{"compound": "hydroxylated monoclinic ZrO2(-111) slab with 4.5 bridging OH groups per square nanometre, bearing the O-H* + MoOF4 → O-MoOF3* + HF product", "system": "reaction MoOF3* + H2 → MoHOF2* + HF, at a gas pressure of 10 Pa, in a 1.33 nm² simulation cell", "method": "transition-state theory on ωB97M-V//r2SCAN+rVV10", "remark": "not checked against measurements; includes a rearrangement of the surface; the saddle may be that of another motion", "lg(r_net / s⁻¹) per site, competing pathways excluded, T = 150 °C": -12.5, "lg(r_net / s⁻¹) per site, competing pathways excluded, T = 250 °C": -9.6, "lg(r_net / s⁻¹) per site, competing pathways excluded, T = 350 °C": -7.6, "lg(r_net / s⁻¹) per site, competing pathways excluded, T = 450 °C": -6.1}
{"compound": "non-crystalline Al2O3 with an areal fluorine density of 7.2 atoms nm⁻²", "system": "reaction RuCp2 → Ru(C5H5)* + C5H5* (RuCp2 = bis(cyclopentadienyl)ruthenium), at a gas pressure of 10 Pa, in a 1.11 nm² simulation cell", "method": "transition-state theory on HSE06-D3(BJ)//r2SCAN+rVV10", "remark": "r2SCAN+rVV10 missed its lab check on sticking probabilities; a lower path may exist; a structure isn't fully relaxed; one patch of a glass that a learned potential made; the product can fall back, so it assumes a further step that takes 1 s; the slab has a lower form", "lg(r_net / s⁻¹) per site, competing pathways excluded, T = 150 °C": -34.8, "lg(r_net / s⁻¹) per site, competing pathways excluded, T = 250 °C": -30.6, "lg(r_net / s⁻¹) per site, competing pathways excluded, T = 350 °C": -27.7, "lg(r_net / s⁻¹) per site, competing pathways excluded, T = 450 °C": -25.6}